First-principles data

PET-MAD-S 1.6 (machine-learned potential) gives NbHfCN (I41md, No. 109) a lowest optical phonon frequency at Γ (imaginary shown as negative) of 137.1 cm-1.
GGA-PBEsol predicts that InIrBe4 (F-43m, No. 216) has a K0 of 176 GPa.